{"compound": "CuFeGe2N4", "space_group": "Pc, monoclinic", "method": "DFT-HSE06", "maximum on-site magnetic moment [μ_B]": 3.75, "μ0M [T]": 0.00, "energy by which FM order is favored over the best competing order [meV per magnetic atom]": -4}
{"compound": "potassium cobalt telluride (K2CoTe2)", "space_group": "Ibam, orthorhombic", "method": "r²SCAN+rVV10", "maximum on-site magnetic moment [μ_B]": 2.26, "μ0M [T]": 0.00, "energy by which FM order is favored over the best competing order [meV per magnetic atom]": -121}